First-principles data

S at the Σ9 (221)[1-10] symmetric tilt grain boundary in fcc Ir, substituting for Ir, 4.51 solute atoms per nm²
functional: r²SCAN
shortest S-Ir distance: 2.29 Å
shortest S-S distance: 2.72 Å
Bader charge of the S solute: -0.21 e
expansion normal to the boundary, relative to the clean one: 0.02 Å